According to GFN1-xTB (tight binding), ordered Si$_{0.5}$Ge$_{0.5}$ [Amm2] (keeping the SiSn lattice) has a lowest optical phonon at the zone centre (negative if imaginary) of 69.91 cm⁻¹. According to PET-MAD-S 1.6+D3(BJ) (machine-learned potential), ordered Cd$_{0.375}$Hg$_{0.25}$Zn$_{0.375}$S [P3m1] has a lowest optical phonon at the zone centre (negative if imaginary) of 15.41 cm⁻¹.